zirconium monocarbide (ZrC) (Fm3̄m), Sn impurity, rich limits from the elemental reference phases or the onset of spontaneous vacancy formation, neglecting secondary compound phases | optB86b-vdW on r2SCAN geometries (remark: the same calculation in r2SCAN missed its lab check) | equilibrium Ea for C-vacancy-assisted diffusion from the ground-state site, Zr-rich 2.99 eV | C-rich equilibrium activation enthalpy of diffusion via V_C, with its most stable site as the zero of energy 5.91 eV